DFT results

With RPBE//r2SCAN+rVV10, we obtain for the etch step (*O)3Si(OH) + HF(g) → (*O)3SiF + H2O(g) (HF replacing OH) on α-cristobalite SiO2(101) with 4.9 single Si-OH groups per nm² (cell area 1.63 nm²) (remark: not checked against measurements) an adsorption energy before reaction (negative if bound) of -0.40 eV, a reaction energy (from the separated reactants to the separated products) of -0.38 eV, a reaction energy (from the separated reactants to the separated products, at the best site found) of -0.43 eV, a reaction energy (from the separated reactants to the adsorbed products, before desorption) of -0.44 eV and a desorption energy of the gaseous product of 0.07 eV.
With HSE06-D3(BJ)//r2SCAN+rVV10, we obtain for the etch step (*Si)(*SiH)SiCl2 + HCl(g) → (*SiH)SiCl3 + *SiH (HCl breaking the Si-Si back bond; once the site has reacted with 1 HCl) on Si(110) with a single hydrogen atom chemisorbed on each first-layer silicon atom (in-plane cell area of 1.25 nm²) (remark: not checked against measurements) an adsorption energy before reaction (negative if bound) of -0.26 eV and a reaction energy (from the separated reactants to the product) of -1.78 eV.